First-principles data

Task: estimate the r2SCAN+rVV10 result for rhombohedral Rb₄PbBr₆ [R3̄c].
Answer: density 4.15 g/cm³, energy above competing phases -7 meV/atom and cohesive energy 3.14 eV/atom

Task: estimate the r2SCAN result for orthorhombic YGeH [Cmcm].
Answer: magnetic moment 0.00 μB/atom

Task: estimate the PBEsol, from the optical spectrum result for Li5Pt3Sb3 [I-4m2] (wavelength: 633, thickness: 10).
Answer: plasma energy of the free electrons 6.13 eV

Q: What does r2SCAN give for MgIn3 [Pm-3m]?
A: The density is 6.30 g/cm³, the energy above competing phases is 15 meV/atom, the cohesive energy is 2.30 eV/atom and the states at Fermi level is 0.32 per eV per atom.

Task: estimate the PBEsol, Reuss's bound at 300 K result for cubic thorium hexaboride [Pm3̄m].
Answer: Reuss bulk modulus at 300 K by PBEsol 195.9 GPa

Q: What does r2SCAN+rVV10 give for trigonal Mg₂Os(CN)₆ [P3̄1m]?
A: The static dielectric constant is 6.3.

Task: estimate the HSE06 result for rhombohedral mercury indium sulfide [R3m].
Answer: calculated band gap 0.00 eV
Experiment gives HgIn2S4 (spinel, Fd-3m) a band gap of 2.0 eV (300 K, direct, optical).

Q: What does r2SCAN+rVV10 give for orthorhombic indium dibromide [Pnna]?
A: The magnetic moment is 0.00 μB/atom.

Q: What does PBEsol, quasi-harmonic to first order give for tetragonal Sc₂Rh₅GaB₂ [P4/mbm]?
A: The mean linear thermal expansion from 300 to 1000 K by PBEsol is 9.4 10⁻⁶/K, the mean linear thermal expansion at 300 K by PBEsol is 8.5 10⁻⁶/K, the mean Grüneisen parameter at 300 K by PBEsol is 1.93 and the thermal pressure coefficient at 300 K by PBEsol is 5.42 MPa/K.

Q: What does Boltzmann equation in PET-MAD, on a structure that the potential relaxed and DFT didn't give for rhombohedral LuCuO₂ [R3̄m] (temperature: 300)?
A: The share of the lattice thermal conductivity that is tunnelling between modes at 300 K by the Boltzmann equation in a learned potential is 1 %, the share of the heat-carrying phonons' scattering that is by four-phonon collisions at 300 K by the Boltzmann equation in a learned potential is 11 % and the free path beyond which half of the heat is carried at 300 K by the Boltzmann equation in a learned potential is 89.7 nm.

Q: What does r2SCAN give for tetragonal MgPd₂Zn [I4/mmm]?
A: The formation energy is -0.67 eV/atom.

Q: What does PBEsol give for Mg2Pt5Zn3 [Pmmm]?
A: The formation energy is -0.67 eV/atom.